Hf4Cr3N7 (C2/m, no. 12) by SevenNet-l3i5 (machine-learned potential) => atomic volume 11 Å^3/atom
NaLiCl2 (P4/mmm), -4.5% biaxial strain in the (001) plane by DFT (PBE) (remark: without LO-TO splitting) => maximum zone-center phonon frequency (no LO-TO splitting) 282 cm^-1
GdLaCu4Sn4 (P4mm, no. 99) by PBE+U => formation enthalpy -0.4 eV atom⁻¹
Sr2CaGa3Sn3H3 (R3, no. 146) by DFT (PBEsol) => lowest optical-branch frequency at the BZ center (negative for an imaginary mode) 69.67 cm^-1
ordered Ba0.5Sr0.5F2 (P4/mmm, no. 123) by PET-MAD-S 1.6 (machine-learned potential) => atomic volume 18 Å^3/atom
gallium(III) antimonide-I, +3% [111] uniaxial strain, lateral dimensions fixed by DFT (PBEsol) => energy difference ΔE with respect to the unstrained lattice 7.533 meV atom⁻¹, σ_uniaxial (tensile > 0) 2.908 GPa
Au3Cl2Br (I4/mmm, no. 139) by DFT (PBE) => formation enthalpy 0.1 eV atom⁻¹
ordered In0.5GaAl0.5O3 (R3, no. 146) by r2SCAN+D3(BJ) => calculated minimum direct energy gap 3.108 eV
CaPbZr2O6 (I-42m), on the lattice of SrPbZr2O6 by DFT (PBEsol) => hole effective mass (harmonic mean over directions) 1.347 mₑ
Ta2TiMoS8 (Pmm2, no. 25), (010) in-plane biaxial strain of -0.5% by rev-vdW-DF2 => average DOS within approximately ±0.4 eV of the Fermi level 0.616 states/eV per atom, energy difference ΔE with respect to the unstrained lattice 0.776 meV atom⁻¹, mean biaxial stress (tension positive) -1.202 GPa
α-lithium metaaluminate by DFT (PBE) (remark: without LO-TO splitting) => maximum zone-center phonon frequency (no LO-TO splitting) 703 cm^-1
TiAl3O6 (R3), +2.25% biaxial strain in the (0001) plane, other dimensions held by rev-vdW-DF2 => calculated E_gap 0.0 eV
NbMoRuCo (Pmmm, no. 47), (100) in-plane biaxial strain of +1% by DFT (PBEsol) => lattice parameter a 3.651 Å, unit cell dimension b 3.895 Å, c lattice constant 3.957 Å, volumetric mass density 10.29 g/cc, average distance from each atom to its closest neighbor 2.670 Å, shortest Co–neighbor distance in the first coordination shell 2.670 Å
ordered CdS0.5Se0.5 (P-4m2, no. 115) by DFT (PBEsol) => elastic modulus C33 71.95 GPa, elastic modulus C44 22.15 GPa, Poisson's ratio (Hill) 0.391, longitudinal acoustic velocity (polycrystalline average) 3.902 km/s, polycrystalline transverse sound velocity 1.650 km/s, θ_D^el 187.2 K
ScGe2InTe5 (P3m1) by DFT-LDA => atomic volume 27 Å^3/atom
SrLu2SnO6 (R32, no. 155) by MACE-MPA-0 (machine-learned potential) => formation enthalpy -2.8 eV atom⁻¹
AuSbS2 (P4mm, no. 99), +2.4% [110] uniaxial strain, lateral dimensions fixed by r2SCAN+D3(BJ) => average DOS within approximately ±0.2 eV of the Fermi level 0.223 states/eV per atom, mean magnitude of the group velocity on the Fermi surface 10.80 10⁵ m/s
Ta3W2Ru5 (P4/mmm, no. 123) by WC => formation enthalpy -0.1 eV atom⁻¹
Fe2Cr3CoO8 (Cm) by DFT (r2SCAN) => largest local magnetic moment (spin contribution) 3.890 Bohr magnetons
GeSc2Se2Te2 (I-4m2), +0.75% uniaxial strain along [100] by PET-OMAD-S (machine-learned potential) => energy difference ΔE with respect to the unstrained lattice 0.590 meV atom⁻¹, σ_uniaxial (tensile > 0) 0.984 GPa
ScYAl2N4 (Pm, no. 6) by DFT (PBEsol) => hole effective mass (harmonic mean over directions) 1.735 mₑ
lead sulphide (Cmcm, no. 63), cell parameters taken from SnS by r2SCAN+rVV10 (remark: doubtful) => hole effective mass (harmonic mean over directions) 0.260 mₑ; vs experiment: unstrained PbS (halite, Fm-3m): hole mass 0.1 m_e (density-of-states)
Si2CO6 (C2, no. 5), P = 2.5 GPa by DFT (PBEsol) => atomic volume 10 Å^3/atom
R8 elemental silicon, (0001) in-plane biaxial strain of +0.5% by DFT (PBEsol) => lowest optical-branch frequency at the BZ center (negative for an imaginary mode) 122.2 cm^-1